With DFT-r2SCAN, we obtain for an In atom (bonded to 6 O; to 5 O without the defect; 2.64 Å from the defect) at interstitial H (charge +1; as a hydroxyl; nearest metals Zn at 2.4 Å, Zn at 2.5 Å, Zn at 2.5 Å, In at 2.6 Å and In at 3.0 Å) in amorphous In-Ga-Zn oxide (In:Ga:Zn = 2:1:2) (remark: not checked against measurements; a learned potential made the glass; includes a lasting rearrangement of the glass; without the cell's charged background, about 0.2 eV higher per unit of positive charge; with the core hole its sign may differ) an initial-state In 1s binding-energy shift (relative to its element's mean in the defect-free film) of -0.20 eV and an initial-state In 1s binding-energy shift (relative to the same atom without the defect) of -0.36 eV.
With DFT-r2SCAN, we obtain for an In atom (bonded to 5 O; 3.16 Å from the defect) at interstitial H (charge -1; as H on metal; nearest metals Zn at 1.7 Å, In at 1.9 Å, Zn at 2.6 Å, In at 3.2 Å and In at 3.3 Å) in amorphous In-Ga-Zn oxide (In:Ga:Zn = 5:1:3) (remark: not checked against measurements; a learned potential made the glass; usually not the lowest form at this charge; includes a lasting rearrangement of the glass; without the cell's charged background, about 0.2 eV higher per unit of positive charge; with the core hole its sign may differ) an initial-state In 1s binding-energy shift (relative to its element's mean in the defect-free film) of 0.01 eV and an initial-state In 1s binding-energy shift (relative to the same atom without the defect) of -0.07 eV.
With DFT-r2SCAN, we obtain for an In atom (bonded to 6 O; 3.23 Å from the defect) at an O vacancy holding one H (charge -1; as H on metal; the missing O was bonded to 2 Ga; nearest metals Ga at 1.4 Å, Ga at 1.7 Å, Ga at 2.6 Å, In at 2.9 Å and In at 3.5 Å) in amorphous InGaO_x (In/Ga = 1/2) (remark: not checked against measurements; a learned potential made the glass; metals trap two of the electrons, and in HSE06 such forms are almost never as stable as charge +1; without the cell's charged background, about 0.2 eV higher per unit of positive charge; with the core hole its sign may differ) an initial-state In 1s binding-energy shift (relative to its element's mean in the defect-free film) of -0.17 eV and an initial-state In 1s binding-energy shift (relative to the same atom without the defect) of 0.06 eV.
With DFT-r2SCAN, we obtain for an In atom (bonded to 5 O; 2.64 Å from the defect) at interstitial H (charge +1; as a hydroxyl; nearest metals In at 2.6 Å, In at 2.6 Å, In at 2.6 Å, In at 2.8 Å and Zn at 2.8 Å) in amorphous InZnO_x (In/Zn = 5/1) (remark: not checked against measurements; a learned potential made the glass; includes a lasting rearrangement of the glass; without the cell's charged background, about 0.2 eV higher per unit of positive charge; with the core hole its sign may differ) an initial-state In 1s binding-energy shift (relative to its element's mean in the defect-free film) of -0.06 eV and an initial-state In 1s binding-energy shift (relative to the same atom without the defect) of 0.09 eV.
Calculations on an In atom (bonded to 5 O; 3.09 Å from the defect) at an O vacancy with one H 2.2 Å away (charge -1; as H on metal; the missing O was bonded to 4 Zn; the metals nearest to the vacant site are Zn at 1.6 Å, Zn at 1.6 Å, Zn at 1.9 Å, Zn at 2.3 Å and Zn at 3.4 Å) in amorphous In-Zn oxide (In:Zn = 1:5) with DFT-r2SCAN (remark: not checked against measurements; a learned potential made the glass; it may ionize in a larger cell; metals trap two of the electrons, and in HSE06 such forms are almost never as stable as charge +1; without the cell's charged background, about 0.2 eV higher per unit of positive charge; with the core hole its sign may differ) yield an initial-state In 1s binding-energy shift (relative to its element's mean in the defect-free film) of -0.15 eV and an initial-state In 1s binding-energy shift (relative to the same atom without the defect) of -0.07 eV.
With DFT-r2SCAN, we obtain for an In atom (bonded to 5 O; to 6 O without the defect; 2.49 Å from the defect) at an O vacancy holding two H (charge +2; as one H on metal and a hydroxyl; the missing O was bonded to 4 In; nearest metals In at 2.2 Å, In at 2.2 Å, In at 2.5 Å, Zn at 3.0 Å and In at 3.1 Å) in amorphous InGaZnO_x (In/Ga/Zn molar ratio 2/1/3) (remark: not checked against measurements; a learned potential made the glass; includes a lasting rearrangement of the glass; without the cell's charged background, about 0.2 eV higher per unit of positive charge; with the core hole its sign may differ) an initial-state In 1s binding-energy shift (relative to its element's mean in the defect-free film) of 0.06 eV and an initial-state In 1s binding-energy shift (relative to the same atom without the defect) of 0.22 eV.
Calculations on an In atom (bonded to 5 O; 3.82 Å from the defect) at an O vacancy holding two H (charge 0; as two H on metals; the missing O was bonded to 1 In, 1 Ga and 2 Zn; nearest metals Zn at 1.9 Å, Zn at 2.0 Å, In at 2.2 Å, Ga at 2.3 Å and Ga at 3.6 Å) in amorphous In-Ga-Zn oxide (In:Ga:Zn = 1:4:1) with DFT-r2SCAN (remark: not checked against measurements; a learned potential made the glass; includes a lasting rearrangement of the glass; with the core hole its sign may differ) yield an initial-state In 1s binding-energy shift (relative to its element's mean in the defect-free film) of -0.41 eV and an initial-state In 1s binding-energy shift (relative to the same atom without the defect) of 0.03 eV.
Calculations on an In atom (with a share of the trapped electrons; neighbours O at 2.18, 2.21, 2.23 and 2.32 Å; nearest metal In at 3.19 Å; 1.69 Å from the defect) at an O vacancy (charge 0; the missing O was bonded to 3 In; nearest metals In at 1.7 Å, In at 2.0 Å, In at 2.3 Å, Ga at 3.0 Å and Ga at 3.5 Å) in amorphous InGaZnO_x (In/Ga/Zn molar ratio 3/2/1) with DFT-r2SCAN (remark: not checked against measurements; a learned potential made the glass; with the core hole its sign may differ) yield an initial-state In 1s binding-energy shift (relative to its element's mean in the defect-free film) of 0.30 eV and an initial-state In 1s binding-energy shift (relative to the same atom without the defect) of 0.33 eV.
Calculations on an In atom (bonded to 6 O; 3.50 Å from the defect) at interstitial H (charge -1; as H on metal; nearest metals In at 1.9 Å, In at 2.8 Å, In at 2.8 Å, In at 3.1 Å and In at 3.5 Å) in amorphous In2O3 with DFT-r2SCAN (remark: not checked against measurements; a learned potential made the glass; usually not the lowest form at this charge; without the cell's charged background, about 0.2 eV higher per unit of positive charge; with the core hole its sign may differ) yield an initial-state In 1s binding-energy shift (relative to its element's mean in the defect-free film) of -0.17 eV and an initial-state In 1s binding-energy shift (relative to the same atom without the defect) of -0.09 eV.
With DFT-r2SCAN, we obtain for an In atom (bonded to 6 O; to 5 O without the defect; 2.85 Å from the defect) at an O vacancy (charge +2; the missing O was bonded to 1 In and 2 Ga; nearest metals In at 2.2 Å, Ga at 2.4 Å, Ga at 2.8 Å, In at 2.9 Å and In at 3.4 Å) in amorphous In-Ga oxide (In:Ga = 1:1) (remark: not checked against measurements; a learned potential made the glass; includes a lasting rearrangement of the glass; without the cell's charged background, about 0.2 eV higher per unit of positive charge; with the core hole its sign may differ) an initial-state In 1s binding-energy shift (relative to its element's mean in the defect-free film) of 0.19 eV and an initial-state In 1s binding-energy shift (relative to the same atom without the defect) of 0.21 eV.
Calculations on an In atom (bonded to 5 O; 2.98 Å from the defect) at interstitial H (charge +1; as a hydroxyl; nearest metals Zn at 2.5 Å, In at 2.6 Å, Zn at 2.6 Å, Zn at 2.6 Å and In at 3.0 Å) in amorphous In-Zn oxide (In:Zn = 1:2) with DFT-r2SCAN (remark: not checked against measurements; a learned potential made the glass; includes a lasting rearrangement of the glass; without the cell's charged background, about 0.2 eV higher per unit of positive charge; with the core hole its sign may differ) yield an initial-state In 1s binding-energy shift (relative to its element's mean in the defect-free film) of 0.45 eV and an initial-state In 1s binding-energy shift (relative to the same atom without the defect) of -0.08 eV.
With DFT-r2SCAN, we obtain for an In atom (bonded to 6 O; 3.67 Å from the defect) (the higher in shift of 2 such) at an O vacancy with one H 2.7 Å away (charge -1; as H on metal; the missing O was bonded to 2 In and 1 Ga; the metals nearest to the vacant site are In at 1.5 Å, Ga at 1.7 Å, In at 2.9 Å, Zn at 3.2 Å and In at 3.3 Å) in amorphous InGaZnO_x (In/Ga/Zn molar ratio 3/1/1) (remark: not checked against measurements; a learned potential made the glass; metals trap two of the electrons, and in HSE06 such forms are almost never as stable as charge +1; includes a lasting rearrangement of the glass; without the cell's charged background, about 0.2 eV higher per unit of positive charge; with the core hole its sign may differ) an initial-state In 1s binding-energy shift (relative to its element's mean in the defect-free film) of -0.53 eV and an initial-state In 1s binding-energy shift (relative to the same atom without the defect) of -0.30 eV.
With DFT-r2SCAN, we obtain for an In atom (bonded to 4 O; to 5 O without the defect; 2.25 Å from the defect) at an O vacancy (charge +2; the missing O was bonded to 4 In; nearest metals In at 2.0 Å, In at 2.3 Å, In at 2.3 Å, In at 2.4 Å and Ga at 3.8 Å) in amorphous In-Ga-Zn oxide (In:Ga:Zn = 2:3:1) (remark: not checked against measurements; a learned potential made the glass; includes a lasting rearrangement of the glass; without the cell's charged background, about 0.2 eV higher per unit of positive charge; with the core hole its sign may differ) an initial-state In 1s binding-energy shift (relative to its element's mean in the defect-free film) of 0.74 eV and an initial-state In 1s binding-energy shift (relative to the same atom without the defect) of 0.43 eV.
Calculations on an In atom (neighbours O at 2.04, 2.15, 2.16, 2.21 and 2.24 Å; nearest metal Zn at 3.15 Å; 2.49 Å from the defect) at an O vacancy (charge +2; the missing O was bonded to 3 In and 1 Zn; nearest metals Zn at 2.0 Å, In at 2.4 Å, In at 2.5 Å, In at 2.6 Å and In at 3.3 Å) in amorphous InZnO_x (In/Zn = 2/1) with DFT-r2SCAN (remark: not checked against measurements; a learned potential made the glass; without the cell's charged background, about 0.2 eV higher per unit of positive charge; with the core hole its sign may differ) yield an initial-state In 1s binding-energy shift (relative to its element's mean in the defect-free film) of 0.28 eV and an initial-state In 1s binding-energy shift (relative to the same atom without the defect) of 0.59 eV.
With DFT-r2SCAN, we obtain for an In atom (with a share of the trapped electrons; neighbours O at 2.13, 2.19, 2.21 and 2.24 Å; nearest metal In at 2.87 Å; 4.19 Å from the defect) at interstitial H (charge -1; as a hydroxyl; nearest metals In at 2.5 Å, In at 2.5 Å, Zn at 2.5 Å, In at 2.8 Å and In at 3.0 Å) in amorphous InGaZnO_x (In/Ga/Zn molar ratio 4/1/1) (remark: not checked against measurements; a learned potential made the glass; metals trap two of the electrons, and in HSE06 such forms are almost never as stable as charge +1; includes a lasting rearrangement of the glass; without the cell's charged background, about 0.2 eV higher per unit of positive charge; with the core hole its sign may differ) an initial-state In 1s binding-energy shift (relative to its element's mean in the defect-free film) of 0.57 eV and an initial-state In 1s binding-energy shift (relative to the same atom without the defect) of 0.51 eV.
Calculations on an In atom (bonded to 6 O; 3.62 Å from the defect) at interstitial H (charge -1; as H on metal; nearest metals In at 1.8 Å, In at 2.1 Å, In at 2.8 Å, Ga at 3.1 Å and In at 3.2 Å) in amorphous InGaZnO_x (In/Ga/Zn molar ratio 2/1/1) with DFT-r2SCAN (remark: not checked against measurements; a learned potential made the glass; usually not the lowest form at this charge; without the cell's charged background, about 0.2 eV higher per unit of positive charge; with the core hole its sign may differ) yield an initial-state In 1s binding-energy shift (relative to its element's mean in the defect-free film) of -0.10 eV and an initial-state In 1s binding-energy shift (relative to the same atom without the defect) of 0.14 eV.
With DFT-r2SCAN, we obtain for an In atom (bonded to 4 O; 3.06 Å from the defect) at an O vacancy holding one H (charge -1; as H on metal; the missing O was bonded to 4 Zn; nearest metals Zn at 1.6 Å, Zn at 1.8 Å, Zn at 1.8 Å, Zn at 2.3 Å and Zn at 3.1 Å) in amorphous InGaZnO_x (In/Ga/Zn molar ratio 1/3/6) (remark: not checked against measurements; a learned potential made the glass; metals trap two of the electrons, and in HSE06 such forms are almost never as stable as charge +1; without the cell's charged background, about 0.2 eV higher per unit of positive charge; with the core hole its sign may differ) an initial-state In 1s binding-energy shift (relative to its element's mean in the defect-free film) of 0.21 eV and an initial-state In 1s binding-energy shift (relative to the same atom without the defect) of -0.07 eV.
Calculations on an In atom (with a share of the trapped electrons; neighbours O at 2.09, 2.16, 2.23 and 2.49 Å; nearest metal In at 2.75 Å; 3.03 Å from the defect) at interstitial H (charge -1; as a hydroxyl; nearest metals Zn at 2.3 Å, Zn at 2.4 Å, In at 3.0 Å, Ga at 3.0 Å and In at 3.0 Å) in a-InGaZnO₄ (cooling rate 270 K/ps) with DFT-r2SCAN (remark: not checked against measurements; a learned potential made the glass; metals trap two of the electrons, and in HSE06 such forms are almost never as stable as charge +1; without the cell's charged background, about 0.2 eV higher per unit of positive charge; with the core hole its sign may differ) yield an initial-state In 1s binding-energy shift (relative to its element's mean in the defect-free film) of 0.48 eV and an initial-state In 1s binding-energy shift (relative to the same atom without the defect) of 0.42 eV.
Calculations on an In atom (bonded to 6 O; 3.49 Å from the defect) at an O vacancy holding one H (charge +1; as H on metal; the missing O was bonded to 1 In and 2 Ga; nearest metals Ga at 1.8 Å, Ga at 2.0 Å, In at 2.6 Å, In at 3.3 Å and In at 3.3 Å) in amorphous InGaO_x (In/Ga = 2/1) with DFT-r2SCAN (remark: not checked against measurements; a learned potential made the glass; without the cell's charged background, about 0.2 eV higher per unit of positive charge; with the core hole its sign may differ) yield an initial-state In 1s binding-energy shift (relative to its element's mean in the defect-free film) of 0.07 eV and an initial-state In 1s binding-energy shift (relative to the same atom without the defect) of 0.18 eV.
With DFT-r2SCAN, we obtain for an In atom (bonded to 5 O; 2.55 Å from the defect) at interstitial H (charge +1; as a hydroxyl; nearest metals Zn at 2.4 Å, In at 2.5 Å, In at 2.6 Å, In at 2.7 Å and In at 3.0 Å) in amorphous InGaZnO_x (In/Ga/Zn molar ratio 5/1/6) (remark: not checked against measurements; a learned potential made the glass; the structure isn't a minimum in HSE06; without the cell's charged background, about 0.2 eV higher per unit of positive charge; with the core hole its sign may differ) an initial-state In 1s binding-energy shift (relative to its element's mean in the defect-free film) of -0.18 eV and an initial-state In 1s binding-energy shift (relative to the same atom without the defect) of 0.13 eV.
Calculations on an In atom (bonded to 5 O; 3.65 Å from the defect) at interstitial H (charge -1; as H on metal; nearest metals In at 1.8 Å, Zn at 2.5 Å, Zn at 2.6 Å, Zn at 2.7 Å and Zn at 3.2 Å) in amorphous InZnO_x (In/Zn = 1/3) with DFT-r2SCAN (remark: not checked against measurements; a learned potential made the glass; usually not the lowest form at this charge; without the cell's charged background, about 0.2 eV higher per unit of positive charge; with the core hole its sign may differ) yield an initial-state In 1s binding-energy shift (relative to its element's mean in the defect-free film) of 0.09 eV and an initial-state In 1s binding-energy shift (relative to the same atom without the defect) of 0.00 eV.
Calculations on an In atom (neighbours O at 2.13, 2.14, 2.19, 2.23 and 2.29 Å; H at 1.95 Å; nearest metal Zn at 3.12 Å; 1.94 Å from the defect) at an O vacancy holding two H (charge 0; as two H on metals; the missing O was bonded to 3 In; nearest metals In at 1.9 Å, In at 2.3 Å, In at 2.4 Å, Zn at 3.2 Å and Zn at 3.3 Å) in amorphous InZnO_x (In/Zn = 1/1) with DFT-r2SCAN (remark: not checked against measurements; a learned potential made the glass; includes a lasting rearrangement of the glass; with the core hole its sign may differ) yield an initial-state In 1s binding-energy shift (relative to its element's mean in the defect-free film) of 0.06 eV and an initial-state In 1s binding-energy shift (relative to the same atom without the defect) of 0.18 eV.
With DFT-r2SCAN, we obtain for an In atom (bonded to 5 O; to 4 O without the defect; 3.05 Å from the defect) at an O vacancy (charge +2; the missing O was bonded to 1 In and 2 Ga; nearest metals Ga at 2.4 Å, Ga at 2.6 Å, In at 2.6 Å, In at 3.0 Å and Ga at 3.1 Å) in amorphous InGaO_x (In/Ga = 1/5) (remark: not checked against measurements; a learned potential made the glass; includes a lasting rearrangement of the glass; without the cell's charged background, about 0.2 eV higher per unit of positive charge; with the core hole its sign may differ) an initial-state In 1s binding-energy shift (relative to its element's mean in the defect-free film) of -0.16 eV and an initial-state In 1s binding-energy shift (relative to the same atom without the defect) of -0.50 eV.